(100) In2AlAs2Sb surface (I-4m2, tetragonal), thickness t = 8.6 Å by r2SCAN+SOC → conduction band minimum below the vacuum level 3.89 eV
(010) AgInSTe surface (Cc, monoclinic), thickness t = 8.6 Å by DFT (r2SCAN) → conduction band minimum below the vacuum level 4.22 eV
(11-20) CaHSBr surface (P63mc, hexagonal), thickness t = 6.5 Å by DFT (PBEsol) → conduction band minimum below the vacuum level 2.08 eV
(101) AcOBr surface (P4/nmm, tetragonal), thickness t = 11.1 Å by r2SCAN+D3(BJ)-ATM → conduction band minimum below the vacuum level 0.77 eV
(010) BaAgBiSe3 surface (P21/m, monoclinic), thickness t = 8.5 Å by DFT (PBEsol) → conduction band minimum below the vacuum level 3.46 eV
(100) NaMg2AlS4 surface (I-42m, tetragonal), thickness t = 9.0 Å by BLYP → conduction band minimum below the vacuum level 3.64 eV
(100) AgTlI2 surface (I4/mcm, tetragonal), thickness t = 8.2 Å by DFT (r2SCAN) → conduction band minimum below the vacuum level 4.13 eV
K2CaBr4, (100) film, ≈12-Å-thick layer, indices in the ordered crystal's lattice basis by HISS+SOC → conduction band minimum below the vacuum level 1.39 eV
PbMn2Br6, Cl substitutional on Br (Cl_Br) (next to 3 Mn) in a sheet, 1-in-18 replacement by DFT-LDA → conduction band minimum below the vacuum level 4.59 eV
BaAuSbTe3 (P21/m), (010) surface, 4.4 Å film by DFT (PBEsol) → conduction band minimum below the vacuum level 3.83 eV
GaSF (P3m1, trigonal), sheet, 1-layer slab by HSE06+D3(BJ) (remark: doubtful) → conduction band minimum below the vacuum level 2.99 eV
Po3Bi2 (R-3m, rhombohedral), sheet, 3L by r2SCAN+D4 → conduction band minimum below the vacuum level 4.55 eV
(010) ordered Ge0.5Si0.5O2 surface (Cmmm, orthorhombic), thickness t = 12.3 Å by DFT-LDA → conduction band minimum below the vacuum level 5.53 eV
(100) CaLa2Ru surface (C2/m, monoclinic), thickness t = 6.3 Å by HSE12 (remark: doubtful) → conduction band minimum below the vacuum level 2.46 eV
(110) Cd2ZnSe3 surface (Cmc21, orthorhombic), thickness t = 12.3 Å by GAM → conduction band minimum below the vacuum level 4.18 eV
Ge2PtS2Te2 (C2/m), sheet, 1 layer by DFT-LDA → conduction band minimum below the vacuum level 4.96 eV
(10-10) MgCd2Se3 surface (P-3m1, trigonal), thickness t = 3.4 Å by DFT (r2SCAN) → conduction band minimum below the vacuum level 4.33 eV
IrSbP (P21/c), (010) surface, 12.3 Å film by TM → conduction band minimum below the vacuum level 4.72 eV
Hf2TiSe6, sheet by DFT (PBEsol) → conduction band minimum below the vacuum level 5.33 eV
wurtsalt ZnZrN2 (P3m1), (11-20) surface, 4.9 Å film by DFT-LDA → conduction band minimum below the vacuum level 2.88 eV
(11-20) LaTlSeTe surface (R3m, rhombohedral), thickness t = 11.2 Å by hybrid DFT (HSE06) → conduction band minimum below the vacuum level 2.80 eV
BaGdO3 (R-3c), (10-10) surface, 7.1 Å film by DFT (r2SCAN) → conduction band minimum below the vacuum level 4.35 eV
Tl2PdClBr3 (Amm2), (010) surface, 15.2 Å film by HISS → conduction band minimum below the vacuum level 3.42 eV
Ca2LaBiO6 (R-3), (11-20) surface, 6.0 Å film by HISS+SOC → conduction band minimum below the vacuum level 3.49 eV
(11-20) Cs2NaMnH6 surface (P-3m1, trigonal), thickness t = 12.4 Å by DFT (r2SCAN) → conduction band minimum below the vacuum level 1.33 eV
(010) ordered Mg0.5Cd0.5S surface (Pmmn, orthorhombic), thickness t = 7.9 Å by MS2 → conduction band minimum below the vacuum level 3.90 eV
Sn2S3, neutral S vacancy (4-fold site) in a sheet, 30-atom cell by hybrid DFT (HSE06) → conduction band minimum below the vacuum level 4.46 eV
(100) Ga2BN3 surface (Imm2, orthorhombic), thickness t = 5.9 Å by HLE17 → conduction band minimum below the vacuum level 4.23 eV
(11-20) CsGeBiBr6 surface (P312, trigonal), thickness t = 3.6 Å by HSE12s → conduction band minimum below the vacuum level 3.45 eV
(11-20) LaYAsSb surface (R3m, rhombohedral), thickness t = 8.6 Å by HSE12s → conduction band minimum below the vacuum level 3.67 eV
(101) ordered Rb2S0.5Se0.5 surface (P4/mmm, tetragonal), thickness t = 18.0 Å by DFT (PBEsol) → conduction band minimum below the vacuum level 1.19 eV
(100) Pb2CdS3 surface (Imm2, orthorhombic), thickness t = 4.2 Å by rev-vdW-DF2 → conduction band minimum below the vacuum level 3.60 eV